- amorphous Al<sub>2</sub>O<sub>3</sub>/amorphous SiO<sub>2</sub> heterostructure, O atom (bonded to 2 Si at 1.62 to 1.63 Å with an angle of 136°; 4.8 Å from the defect's centre; 2.6 Å into the amorphous SiO2 from the interface) at an O vacancy (charge 0; 4.8 Å into the amorphous SiO2 from the interface) in a stack: r2SCAN ΔSCF on HSE06 geometries (remark: atoms' shifts narrowly missed their lab check; one small model of the interface; includes this model's interface dipole) ΔBE(O 1s) vs. the interior mean of defect-free amorphous Al<sub>2</sub>O<sub>3</sub> 0.69 eV
- monoclinic HfO2(001) on amorphous SiO2, O atom (bonded to 4 Hf at 2.08 to 2.20 Å; 2.7 Å from the defect's centre; 5.2 Å into the monoclinic HfO2 from the interface) at an O vacancy (charge -2; 5.9 Å into the monoclinic HfO2 from the interface) in a stack: PBEsol ΔSCF on HSE06 geometries (remark: atoms' shifts narrowly missed their lab check; one small model of the interface) E<sub>B</sub>(O 1s, with defect) − E<sub>B</sub>(O 1s, same atom without defect) -0.47 eV, initial-state contribution to the O 1s core-level shift relative to the same atom without the defect -0.32 eV, final-state (screening) contribution to the O 1s binding energy shift relative to the same atom in the defect-free structure -0.15 eV